1. RhSi (#62), freestanding 0.84-nm-diameter nanowire oriented along the [001] direction, 26 atoms/cell, cell formula Rh$_{13}$Si$_{13}$, 300 K, I ∥ wire axis: RPBE on rescaled r2SCAN geometries (remark: not checked against measurements; partly reconstructed from the ideal cut) ballistic Landauer conductance 3.98 G₀, ballistic conductance per unit area 0.542 ×10¹⁵ S/m², area-normalized ballistic conductance relative to bulk 2.38, relative conductivity σ/σ$_{bulk}$ (constant-τ approximation, same τ for both) 1.80
2. OsAl (Pm-3m), free-standing 0.48 nm diameter [100] nanowire, 4 atoms per repeat, as Al2Os2, 300 K, current along the wire: r2SCAN meta-GGA (remark: not checked against measurements; a lower magnetic state may have been missed) ballistic Landauer conductance 4.00 G₀, ballistic conductance per unit area 1.73 ×10¹⁵ S/m², area-normalized ballistic conductance relative to bulk 1.37, relative conductivity σ/σ$_{bulk}$ (constant-τ approximation, same τ for both) 1.15
3. Ni$_{2}$Si (#62), freestanding 0.64-nm-diameter nanowire oriented along the [100] direction, 15 atoms/cell, cell formula Ni$_{10}$Si$_{5}$, 300 K, I ∥ wire axis: RPBE on rescaled r2SCAN geometries (remark: not checked against measurements; partly reconstructed from the ideal cut; functionals differ widely on its moments) ballistic Landauer conductance 2.11 G₀, ballistic conductance per unit area 0.486 ×10¹⁵ S/m², area-normalized ballistic conductance relative to bulk 0.738, relative conductivity σ/σ$_{bulk}$ (constant-τ approximation, same τ for both) 0.390, majority-spin ballistic conductance fraction G$_{maj}$/(G$_{maj}$ + G$_{min}$) 61 %
4. Mo (Im-3m), free-standing 1.95 nm diameter [100] nanowire, 60 atoms per repeat, 300 K, current along the wire: PBEsol on rescaled r2SCAN geometries (remark: not checked against measurements) ballistic conductance at -0.2 eV relative to the Fermi level 34.8 G₀, ballistic conductance at -0.1 eV relative to the Fermi level 36.0 G₀, ballistic conductance at +0.1 eV relative to the Fermi level 32.5 G₀, ballistic conductance at +0.2 eV relative to the Fermi level 37.5 G₀
5. Ni (#225), freestanding 1-nm-diameter nanowire oriented along the [100] direction, 26-atom repeat unit, axial transport at 300 K: r2SCAN on rescaled PBEsol geometries (remark: not checked against measurements; a lower magnetic state may have been missed) ballistic conductance at -0.2 eV relative to the Fermi level 12.3 G₀, ballistic conductance at -0.1 eV relative to the Fermi level 10.7 G₀, ballistic conductance at +0.1 eV relative to the Fermi level 10.9 G₀, ballistic conductance at +0.2 eV relative to the Fermi level 11.2 G₀
6. ZrSi$_{2}$ (#63), freestanding 1.56-nm-diameter nanowire oriented along the [001] direction, 42 atoms/cell, cell formula Zr$_{14}$Si$_{28}$, 300 K, I ∥ wire axis: r2SCAN meta-GGA (remark: not checked against measurements; partly reconstructed from the ideal cut) ballistic Landauer conductance 8.55 G₀, ballistic conductance per unit area 0.345 ×10¹⁵ S/m², area-normalized ballistic conductance relative to bulk 0.923, relative conductivity σ/σ$_{bulk}$ (constant-τ approximation, same τ for both) 0.383
7. AuAl$_{2}$ (#225), freestanding 0.96-nm-diameter nanowire oriented along the [100] direction, 24 atoms/cell, cell formula Al$_{16}$Au$_{8}$, 300 K, I ∥ wire axis: RPBE on rescaled r2SCAN geometries (remark: not checked against measurements) ballistic conductance at -0.2 eV relative to the Fermi level 6.63 G₀, ballistic conductance at -0.1 eV relative to the Fermi level 4.96 G₀, ballistic conductance at +0.1 eV relative to the Fermi level 4.28 G₀, ballistic conductance at +0.2 eV relative to the Fermi level 3.25 G₀
8. TaSi$_{2}$ (#180), freestanding 0.83-nm-diameter nanowire oriented along the [2$\bar{1}$$\bar{1}$0] direction, 18 atoms/cell, cell formula Ta$_{6}$Si$_{12}$, 300 K, I ∥ wire axis: PBEsol on rescaled r2SCAN geometries (remark: not checked against measurements; partly reconstructed from the ideal cut) ballistic conductance at -0.2 eV relative to the Fermi level 3.74 G₀, ballistic conductance at -0.1 eV relative to the Fermi level 4.54 G₀, ballistic conductance at +0.1 eV relative to the Fermi level 2.29 G₀, ballistic conductance at +0.2 eV relative to the Fermi level 3.02 G₀
9. TaN (Fm-3m), free-standing 0.78 nm diameter [110] nanowire, 14 atoms per repeat, as Ta7N7, 300 K, current along the wire: PBEsol on rescaled r2SCAN geometries (remark: not checked against measurements) ballistic Landauer conductance 3.01 G₀, ballistic conductance per unit area 0.492 ×10¹⁵ S/m², area-normalized ballistic conductance relative to bulk 0.295, relative conductivity σ/σ$_{bulk}$ (constant-τ approximation, same τ for both) 0.136, majority-spin ballistic conductance fraction G$_{maj}$/(G$_{maj}$ + G$_{min}$) 50 %
10. TiAl (#123), freestanding 1.27-nm-diameter nanowire oriented along the [001] direction, indices of the four-atom cell, 32 atoms per repeat (Al$_{16}$Ti$_{16}$), 300 K, axial current: r2SCAN meta-GGA (remark: not checked against measurements; magnetic here, unlike the bulk, perhaps spuriously) ballistic conductance at -0.2 eV relative to the Fermi level 6.30 G₀, ballistic conductance at -0.1 eV relative to the Fermi level 5.67 G₀, ballistic conductance at +0.1 eV relative to the Fermi level 6.45 G₀, ballistic conductance at +0.2 eV relative to the Fermi level 6.85 G₀
11. Al$_{3}$Ti (#139), freestanding 0.75-nm-diameter nanowire oriented along the [001] direction, Al3Ti-type (D022), 24 atoms per axial period, composition Al$_{18}$Ti$_{6}$, 300 K, transport along the wire: RPBE on rescaled r2SCAN geometries (remark: not checked against measurements; partly reconstructed from the ideal cut; very sensitive to the Fermi level) ballistic Landauer conductance 1.00 G₀, ballistic conductance per unit area 0.172 ×10¹⁵ S/m², area-normalized ballistic conductance relative to bulk 0.353, relative conductivity σ/σ$_{bulk}$ (constant-τ approximation, same τ for both) 0.168, majority-spin ballistic conductance fraction G$_{maj}$/(G$_{maj}$ + G$_{min}$) 29 %
12. IrAl (#221), freestanding 2-nm-diameter nanowire oriented along the [111] direction, 122 atoms/cell, cell formula Al$_{61}$Ir$_{61}$, 300 K, I ∥ wire axis: RPBE on rescaled r2SCAN geometries (remark: not checked against measurements) ballistic Landauer conductance 9.39 G₀, ballistic conductance per unit area 0.225 ×10¹⁵ S/m², area-normalized ballistic conductance relative to bulk 0.692, relative conductivity σ/σ$_{bulk}$ (constant-τ approximation, same τ for both) 0.281
13. IrSi (Pnma), free-standing 1.07 nm diameter [001] nanowire, 40 atoms per repeat, as Ir20Si20, 300 K, current along the wire: r2SCAN meta-GGA (remark: not checked against measurements) ballistic conductance at -0.2 eV relative to the Fermi level 4.28 G₀, ballistic conductance at -0.1 eV relative to the Fermi level 3.24 G₀, ballistic conductance at +0.1 eV relative to the Fermi level 4.30 G₀, ballistic conductance at +0.2 eV relative to the Fermi level 4.23 G₀
14. PtAl$_{2}$ (#225), freestanding 0.47-nm-diameter nanowire oriented along the [100] direction, 6 atoms/cell, cell formula Al$_{4}$Pt$_{2}$, 300 K, I ∥ wire axis: r2SCAN meta-GGA (remark: not checked against measurements) ballistic conductance at -0.2 eV relative to the Fermi level 1.02 G₀, ballistic conductance at -0.1 eV relative to the Fermi level 1.43 G₀, ballistic conductance at +0.1 eV relative to the Fermi level 1.61 G₀, ballistic conductance at +0.2 eV relative to the Fermi level 1.03 G₀
15. Ru$_{2}$Si (#62), freestanding 0.61-nm-diameter nanowire oriented along the [100] direction, 12 atoms/cell, cell formula Ru$_{8}$Si$_{4}$, 300 K, I ∥ wire axis: PBEsol on rescaled r2SCAN geometries (remark: not checked against measurements; functionals differ widely on its moments; very sensitive to the Fermi level) ballistic Landauer conductance 3.03 G₀, ballistic conductance per unit area 0.798 ×10¹⁵ S/m², area-normalized ballistic conductance relative to bulk 1.55, relative conductivity σ/σ$_{bulk}$ (constant-τ approximation, same τ for both) 0.893, proportion of the ballistic conductance G$_{bal}$ in the spin channel with the higher transmission 50 %